Simulation summary

Task: estimate the B3LYP-D4/C-PCM result for the reaction of HF with TaO(OH)2–OTaO(OH)2 (model compound for Ta2O5) that cleaves the Ta–O linkage in aqueous solution (explicit solvation by 2 further H2O, 1 mol dm⁻³ etchant, mechanism in which the metal first coordinates the new ligand) (remark: this method missed its lab check; the vibrations don't confirm a saddle; the metal has fewer neighbors than in many solids, so may react far more easily than its film; the metal may hold too few waters; ωB97M-V's barriers on metals are below measured ones; forms with a further bridge, which can be much lower, were left out).
Answer: ΔG(lower → upper point) at T = 25 °C using the barrier-determining pair from ωB97M-V 63.8 kJ mol⁻¹

Task: estimate the B3LYP-D4/C-PCM result for the aqueous cleavage of the Si-N bond of Si(CH3)2(NH2)-NHSiH3 (a cluster model of SiCN) by F⁻ with NH4⁺ (3 further explicit waters, etchant at 1 mol/L, its parts already together, associative path) (remark: this method missed its lab check; ωB97M-V's Si-N barriers are far below those from measured etch rates).
Answer: ΔG(lower → upper point) at T = 25 °C using the barrier-determining pair from ωB97M-V 82.2 kJ mol⁻¹

Task: estimate the B3LYP-D4/C-PCM result for the aqueous cleavage of the Hf-O bond of Hf(OH)3-OHf(OH)3 (a cluster model of HfO2) by H3PO4 (1 further explicit water, etchant at 1 mol/L, a path on which the metal first binds the new group) (remark: this method missed its lab check; the metal has fewer neighbors than in many solids, so may react far more easily than its film; the metal may hold too few waters; ωB97M-V's barriers on metals are below measured ones; forms with a further bridge, which can be much lower, were left out).
Answer: ΔG(lower → upper point) at T = 25 °C using the barrier-determining pair from ωB97M-V 41.5 kJ mol⁻¹

Task: estimate the B3LYP-D4/C-PCM result for Si–Si hydrolysis of SiH2(OH)-SiH3 (silicon cluster model, aqueous, NH3-assisted) (associative pathway, 3 additional explicit waters, etchant concentration 1 mol/L) (remark: this method missed its lab check).
Answer: ΔG(lower → upper point) at T = 25 °C using the barrier-determining pair from ωB97M-V 65.6 kJ mol⁻¹

Q: What does B3LYP-D4/C-PCM give for the Si–Si bond of the Si cluster SiH(SiH3)F–SiH3 oxidized by aqueous CH3C(O)OOH in the presence of HF (3 additional explicit water molecules, 1 M preassociated etchant, stepwise oxidation) (remark: this method missed its lab check)?
A: The ΔG(lower → upper point) at T = 25 °C using the barrier-determining pair from ωB97M-V is 62.5 kJ mol⁻¹.

Task: estimate the B3LYP-D4/C-PCM result for the reaction of the OH⁻ anion with GeH2(SiH3)–SiH3 (model compound for SiGe) that cleaves the Ge–Si linkage in water (1 M etchant, no further explicit water, direct path not via an adduct) (remark: this method missed its lab check; with so few waters the barrier may be far off; ωB97M-V's barriers for Ge and SiGe are far above those from measured etch rates).
Answer: ΔG(lower → upper point) at T = 25 °C using the barrier-determining pair from ωB97M-V 77.5 kJ mol⁻¹

Q: What does B3LYP-D4/C-PCM give for the aqueous cleavage of the V-O bond of VO(OH)2-OVO(OH)2 (a cluster model of V2O5) by H2O2 (keeping its O-O bond) (3 further explicit waters, etchant at 1 mol/L, a path on which the metal first binds the new group) (remark: this method missed its lab check; the metal has fewer neighbors than in many solids, so may react far more easily than its film; the metal may hold too few waters; ωB97M-V's barriers on metals are below measured ones; forms with a further bridge, which can be much lower, were left out)?
A: The ΔG(lower → upper point) at T = 25 °C using the barrier-determining pair from ωB97M-V is 26.6 kJ mol⁻¹.

Task: estimate the B3LYP-D4/C-PCM result for borosilicate glass B-O scission by HF (aqueous, cluster model B(OH)2-OSi(OH)3) (1 extra explicit H2O, 1 M etchant, associative mechanism) (remark: this method missed its lab check).
Answer: ΔG(lower → upper point) at T = 25 °C using the barrier-determining pair from ωB97M-V 69.4 kJ mol⁻¹